{"formula": "single Br atom inserted into amorphous Ta36Si14N50", "case": "in one cell, at the highest saddle of the easiest endless path, with nearby atoms Si 2.23, Si 2.27, Ta 2.72, Ta 2.88, Ta 3.35, Ta 3.38, Ta 3.40 Å away", "xc": "DFT-r2SCAN", "remark": "a learned potential made the glass; no mode is imaginary here, as the unstable one also moves the host", "lowest of the three Br vibrational frequencies with host atoms fixed [cm^-1]": 140, "Br local vibrational mode (LVM) frequency (middle of three, fixed host) [cm^-1]": 195, "vibrational frequency ν_max of Br (highest of 3 modes, fixed host) [cm^-1]": 246}
{"formula": "an extra Br atom in amorphous TiSi", "case": "in one cell, at the most stable site, with nearby atoms Ti 2.56, Ti 2.58, Ti 2.61, Ti 2.62, Ti 2.77, Ti 2.83 Å away", "xc": "DFT-r2SCAN", "remark": "a most stable site has a host atom moved to another place, and a lower one may have been missed; a learned potential made the glass", "lowest of the three Br vibrational frequencies with host atoms fixed [cm^-1]": 133, "Br local vibrational mode (LVM) frequency (middle of three, fixed host) [cm^-1]": 177, "vibrational frequency ν_max of Br (highest of 3 modes, fixed host) [cm^-1]": 187}